We ran HSE06 on As incorporated on the Al sublattice (As_Al) in Al1 Pt3 (P4/mbm, no. 127) (1 out of 8) and found that its density of states within about 0.4 eV of the Fermi energy is 0.375 states/eV per atom.
When Heusler FeCo2Ge (Fm-3m) is calculated with PBEsol, the density of states within about 0.4 eV of the Fermi energy is 1.126 states/eV per atom and the maximum local spin moment is 2.807 μ_B.
We ran vdW-DF3-opt1 on Cu1 O4 Y2 (Cmce, no. 64) and found that its density of states within about 0.4 eV of the Fermi energy is 0.144 states/eV per atom.
When Cd1 Ir8 Mo23 (I-4m2, no. 119) is calculated with PBEsol, the density of states within about 0.4 eV of the Fermi energy is 0.985 states/eV per atom.